Simulation summary

γ-aluminum trihydride, (010)-oriented surface, t_film = 11.0 Å | HSE03 | ionization potential: 6.8 eV
Zn2As3I (C2/c) | PBE | energy of formation: -0.2 eV per atom
InGa2N3 (Cm) | PET-OMat-S+D3(BJ) (machine-learned potential) | volume: 13 Å³ per atom
HfTiSi4 (F222), (110) surface, 6.3 Å film | PBE | density of states within about 0.2 eV of the Fermi level: 0.519 states/eV per atom
antifluorite dipotassium selenide (Fm-3m) | PBE | computed smallest direct gap: 2.600 eV
C2 Cr1 Ti1 (R-3m), neutral titanium vacancy (V_Ti), 28 atoms per supercell | r2SCAN | density of states within about 0.4 eV of the Fermi level: 0.469 states/eV per atom
Ag1 S2 Sc1 (R3m), (11-20)-oriented surface, t_film = 3.7 Å | HSE06 | computed band gap: 3.1 eV
F6 K1 Na1 V1 (F-43m) | PBEsol | largest spin moment on one atom: 0.953 μB
Ga3Al2Sb5 (Imm2), (100) surface, 8.7 Å film | r2SCAN | ionization potential: 4.9 eV
dimanganese phosphide (P-62m), substitutional antimony impurity at the phosphorus site (Sb_P) (site 2 of 2), 1-in-9 replacement | PBEsol | lattice constant a: 6.023 Å | lattice constant c: 3.328 Å | mean distance from the doped site to its 9 nearest neighbours: 2.490 Å | change in volume per atom: 4.343 %
Sb4Se3Te3 (C2/m), (010) surface, 6.2 Å film | PET-OMAD-S (machine-learned potential) (remark: doubtful: the cell's symmetry or starting geometry may have kept it from a lower structure) | surface energy: 0.5 J/m²
Ag1 Cu1 F4 (P2₁/c), sheet, 1 monolayer | PBE+D3 | electron affinity: 7.4 eV